ordered BaSe0.5S2.5 (C2, no. 5)
functional: r2SCAN
remark: doubtful
static k value: 9.3

LiLa2CuO2S2 (P-4m2, no. 115)
functional: r2SCAN
static k value: 18.6

Be2Zn3S4Se (I-4m2)
functional: PBEsol
static k value: 8.5

CaBiBS4 (C2/m, no. 12)
functional: PBEsol
static k value: 27.2

RbNaPtH2 (R3m, no. 160)
functional: PBEsol
static k value: 8.2

KLaTi2O6 (C2/m), -2% uniaxial strain along [010]
functional: r2SCAN
static k value: 15.3

CsTlTe (P3m1, no. 156)
functional: PBEsol
static k value: 11.1

CsYBiH (P3m1, no. 156)
functional: r2SCAN+D3(BJ)-ATM
static k value: 8.6

CaO (calcium oxide)
functional: AM05
static k value: 16.7
lab value: static permittivity 11.8 (ceramic, at 1 MHz)

LiNaGeF6 (P312)
functional: PBEsol
static k value: 5.2

SrO2 (Immm)
functional: LDA
static k value: 8.8

monoclinic lanthanum niobate, -2% biaxial strain parallel to (010)
functional: PBEsol
static k value: 23.0
lab value: unstrained LaNbO4 (C2/c): static permittivity 19.3 (ceramic, microwave frequency)

Ba6ZrSe5S3 (Fmm2, no. 42)
functional: r2SCAN
static k value: 13.6

FrRbTiCl6 (F-43m)
functional: r2SCAN+D3(BJ)-ATM
static k value: 6.6

InGaAlP3 (C2221, no. 20)
functional: PBEsol
static k value: 12.4

layered lithium niobite, +2% biaxial strain parallel to (10-10)
functional: PBEsol
static k value: 16.7

NaLuPo2 (R-3m, no. 166)
functional: r2SCAN
static k value: 15.5

Cd2HfSnO6 (R3, no. 146)
functional: PBEsol
static k value: 21.3

Sr5AsP7 (Cm, no. 8)
functional: r2SCAN
static k value: 16.8

ZnAl6SiN8 (P-42m)
functional: PBEsol
static k value: 9.2

Pb2H2O2ClBr (P3m1, no. 156)
functional: r2SCAN
static k value: 17.9

Mg4AsPN6 (Cm, no. 8)
functional: r2SCAN+D3(BJ)
static k value: 8.7

CsAlS2 (C2/c, no. 15)
functional: PBEsol
static k value: 7.9

Ag3NbSe2Te2 (Cmm2, no. 35)
functional: PBEsol
static k value: 7.5

LiAlSe2 (lithium aluminum selenide) (P-3m1, no. 164)
functional: PBEsol
static k value: 16.2

RbInO2 (R-3m)
functional: PBEsol
static k value: 11.2

InAl4SbAs4 (Imm2, no. 44)
functional: r2SCAN
static k value: 11.4

YNbO4 (yttrium niobate) (F-43m, no. 216)
functional: PBEsol
static k value: 4.2

La4Se3SCl4 (Pm, no. 6)
functional: r2SCAN
static k value: 19.3

Ca3Al2GaSi2TaO14 (C2)
functional: PBEsol
static k value: 20.1

KNa2ZnH5 (Immm)
functional: PBEsol
static k value: 14.2

Ga2STe2 (Cm, no. 8)
functional: PBEsol
static k value: 13.1